Relaxed structures from a DFT study of one C atom on free-standing monolayer 1H-WS2 with two S vacancies, one in each face and as close as they can be

They can include metastable forms, forms that only their symmetry keeps from distorting, and reference structures, such as a clean host or a free molecule. Many lattices were held, and may come from another functional. Learned potentials proposed many of the starting structures, and made any amorphous part.

A sheet (1 C, 52 S and 27 W atoms), relaxed in r2SCAN+rVV10:
80
Lattice="14.2861 8.2481 0 -14.2861 8.2481 0 0 0 17" pbc="T T F"
S -1.571 2.723 6.932
S 1.57 2.723 6.932
S -4.766 2.75 6.935
S 4.763 2.751 6.935
S -9.542 5.509 6.946
S -6.357 5.502 6.935
S -3.176 5.498 6.93
S -0.001 5.479 6.945
S 3.173 5.498 6.93
S 6.354 5.502 6.935
S 9.539 5.508 6.945
S -11.143 8.247 6.932
S -7.938 8.248 6.93
S -4.764 8.248 6.936
S -1.589 8.241 6.934
S 1.586 8.241 6.934
S 4.76 8.248 6.936
S 7.936 8.248 6.93
S 11.141 8.246 6.931
S -6.345 11.001 6.934
S -3.176 10.998 6.93
S -0.001 10.995 6.934
S 3.174 10.998 6.93
S 6.342 11.001 6.935
S -1.574 13.774 6.932
S 1.572 13.775 6.932
W -1.6 0.923 8.507
W 1.598 0.923 8.508
W -0.001 3.636 8.504
W -6.356 3.669 8.493
W -3.169 3.667 8.486
W 3.167 3.667 8.486
W 6.353 3.669 8.493
W -11.138 6.43 8.505
W -7.942 6.421 8.497
W -4.763 6.412 8.493
W -1.592 6.408 8.496
W 1.589 6.408 8.496
W 4.761 6.412 8.494
W 7.939 6.421 8.496
W 11.136 6.43 8.504
W -9.527 9.159 8.487
W -6.353 9.166 8.494
W -3.173 9.166 8.493
W -0.001 9.158 8.492
W 3.171 9.166 8.494
W 6.351 9.166 8.494
W 9.525 9.158 8.486
W -4.756 11.914 8.496
W -1.593 11.919 8.485
W 1.591 11.919 8.486
W 4.753 11.915 8.497
W -0.001 14.65 8.507
C -0.001 0 9.191
S -4.762 2.749 10.042
S 4.76 2.749 10.042
S -0.001 10.998 10.041
S -1.593 2.713 10.07
S 1.591 2.713 10.07
S -9.536 5.505 10.053
S -6.354 5.5 10.055
S -3.177 5.492 10.055
S -0.001 5.485 10.053
S 3.175 5.492 10.056
S 6.352 5.5 10.054
S 9.534 5.505 10.053
S -4.763 8.248 10.05
S -1.588 8.243 10.054
S 1.585 8.244 10.054
S 4.761 8.248 10.051
S -11.141 8.271 10.07
S -7.943 8.253 10.056
S 7.94 8.253 10.056
S 11.139 8.27 10.07
S -6.348 11 10.054
S -3.169 10.999 10.055
S 3.166 10.999 10.056
S 6.345 11 10.054
S -1.555 13.761 10.07
S 1.552 13.761 10.07
